First-principles data

amorphous InGaZnO4 quenched at 270 K/ps, O atom (neighbours Zn at 1.87 Å (which has 4 O), Zn at 1.94 Å (4 O), In at 2.03 Å (5 O)), non-defective cell, melt-quench realization 3, spectrum broadened by 1 eV, photon energies calibrated using the experimental ZnO peak
functional: r2SCAN with a full core hole
remark: such values missed their lab check; a learned potential made the glass
O K-edge absorption onset at a cross section of 0.25 Mb: 531.53 eV
E_centroid (O K-edge XAS, 528–548 eV): 538.47 eV
energy of the 1st of 3 peaks in the oxygen K-edge X-ray absorption spectrum: 534.2 eV
O K-edge absorption peak energy (2nd of 3 peaks): 536.4 eV
energy position of peak 3 of 3 in the O K-edge absorption spectrum: 539.3 eV